{"compound": "ScInZnSe3", "space_group": "Cmcm, #63", "system": "(110) face, d_slab = 11.2 Å", "method": "DFT-r2SCAN", "CBM depth below vacuum [eV]": 3.6}
{"compound": "CaCl2", "system": "(101) film, about 14 Å thick, with I for the outermost Cl", "method": "DFT-HSE06", "CBM depth below vacuum [eV]": 2.2}
{"compound": "KYO2", "space_group": "P6_3/mmc, #194", "system": "(11-20) face, d_slab = 5.1 Å", "method": "DFT-PBEsol", "CBM depth below vacuum [eV]": 1.3}
{"compound": "Pt2AgTe3", "space_group": "P-3m1, #164", "system": "(0001) face, d_slab = 10.3 Å", "method": "DFT-HSE06", "remark": "doubtful", "CBM depth below vacuum [eV]": 4.6}
{"compound": "Sc2STe2", "space_group": "Cm, #8", "system": "two-dimensional crystal, number of layers: 2", "method": "r2SCAN+rVV10", "remark": "doubtful", "CBM depth below vacuum [eV]": 5.0}
{"compound": "CaGeO3 perovskite", "space_group": "Pnma", "system": "(001) surface, 10.5 Å film", "method": "HISS", "CBM depth below vacuum [eV]": 3.8}
{"compound": "Cd3Zn2S2Te3", "space_group": "Imm2, #44", "system": "(100) face, d_slab = 4.3 Å", "method": "HISS", "CBM depth below vacuum [eV]": 3.3}
{"compound": "YAgSe2", "space_group": "P-3m1, #164", "system": "(11-20) face, d_slab = 8.0 Å", "method": "DFT-HSE06", "CBM depth below vacuum [eV]": 3.5}
{"compound": "ordered Zr0.5Ti0.5I2", "system": "neutral Zr vacancy defect in a sheet, supercell size: 36 atoms", "method": "DFT-r2SCAN", "CBM depth below vacuum [eV]": 3.9}
{"compound": "Gd2S3-type Y2O3", "space_group": "Pnma", "system": "(001) surface, 6.4 Å film", "method": "DFT-PBEsol", "CBM depth below vacuum [eV]": 3.8, "experiment": "Y2O3 (Ia-3): electron affinity 1.84 eV"}
{"compound": "ordered CdSe0.5Te0.5", "space_group": "I-42d, #122", "system": "(110) face, d_slab = 8.9 Å", "method": "BLYP", "CBM depth below vacuum [eV]": 4.1}
{"compound": "BaVAs2O8", "space_group": "C2/m, #12", "system": "(100) face, d_slab = 8.2 Å", "method": "DFT-PBEsol", "CBM depth below vacuum [eV]": 6.2}
{"compound": "Rb2UO4 (rubidium monouranate)", "space_group": "I4/mmm, #139", "system": "(100) face, d_slab = 6.5 Å", "method": "DFT-r2SCAN", "CBM depth below vacuum [eV]": 2.8}
{"compound": "Sn2TeS6", "space_group": "P-31m, #162", "system": "two-dimensional crystal, number of layers: 4", "method": "HSE12s", "CBM depth below vacuum [eV]": 4.9}
{"compound": "NiS2 (nickel disulphide)", "space_group": "P2_1/c, #14", "system": "two-dimensional crystal, 1 ML", "method": "DFT (LDA)", "CBM depth below vacuum [eV]": 4.7}
{"compound": "SnPtO4", "system": "neutral Sn vacancy defect in a sheet, supercell size: 36 atoms", "method": "DFT-r2SCAN", "CBM depth below vacuum [eV]": 7.4}
{"compound": "Pb3CdSeTe3", "space_group": "Cm, #8", "system": "(010) face, d_slab = 11.0 Å", "method": "BEEF-vdW", "CBM depth below vacuum [eV]": 4.2}
{"compound": "AgPS", "space_group": "Pnma, #62", "system": "(100) face, d_slab = 17.7 Å", "method": "DFT-r2SCAN", "CBM depth below vacuum [eV]": 4.4}
{"compound": "CdHg4S2Se3", "space_group": "I-4m2", "system": "(100) surface, 8.5 Å film", "method": "DFT-r2SCAN", "CBM depth below vacuum [eV]": 4.7}
{"compound": "PuOF", "space_group": "P4/nmm", "system": "(100) surface, 7.8 Å film", "method": "DFT-r2SCAN", "CBM depth below vacuum [eV]": 1.8}
{"compound": "Mg2Zn2Se3Te", "space_group": "Cm, #8", "system": "(010) face, d_slab = 6.3 Å", "method": "DFT-PBEsol", "CBM depth below vacuum [eV]": 3.5}
{"compound": "ordered AlP0.8Sb0.2", "space_group": "Cm, #8", "system": "(010) face, d_slab = 7.9 Å", "method": "vdW-DF-cx", "CBM depth below vacuum [eV]": 4.4}
{"compound": "Ga3Al2P2Sb3", "space_group": "Cm, #8", "system": "(010) face, d_slab = 4.1 Å", "method": "DFT-PBEsol", "CBM depth below vacuum [eV]": 3.8}
{"compound": "CsThS2F", "space_group": "P21/m", "system": "(010) surface, 8.4 Å film", "method": "HSE12", "CBM depth below vacuum [eV]": 1.7}
{"compound": "ordered Ge0.8Si0.2", "space_group": "I4_1/amd, #141", "system": "(101) face, H-capped slab of thickness 11.8 Å", "method": "DFT-HSE06", "CBM depth below vacuum [eV]": 3.2}
{"compound": "CuCdAlTe3", "space_group": "Cm, #8", "system": "(010) face, d_slab = 4.3 Å", "method": "DFT-r2SCAN", "CBM depth below vacuum [eV]": 3.1}
{"compound": "Na3LiWO5", "space_group": "P-1, #2", "system": "(001) face, d_slab = 14.1 Å", "method": "GAM", "CBM depth below vacuum [eV]": 1.1}
{"compound": "SnGe2SeTe2", "space_group": "Cm, #8", "system": "(010) face, d_slab = 4.2 Å", "method": "DFT-PBEsol", "CBM depth below vacuum [eV]": 4.0}
{"compound": "Y2V2O7", "space_group": "C2/m", "system": "(110) surface, 16.0 Å film", "method": "r2SCAN+D3(BJ)", "CBM depth below vacuum [eV]": 2.9}
{"compound": "Ga2NP", "system": "film, in (110) orientation,, thickness t ≈ 9 Å (ordered-cell indices)", "method": "DFT-r2SCAN", "CBM depth below vacuum [eV]": 3.8}
{"compound": "Te2O3F2", "space_group": "P-1", "system": "sheet, 1 layer", "method": "r2SCAN+D3(BJ)", "CBM depth below vacuum [eV]": 3.5}
{"compound": "UO3", "space_group": "P212121", "system": "(100) surface, 7.8 Å film", "method": "N12", "CBM depth below vacuum [eV]": 5.3}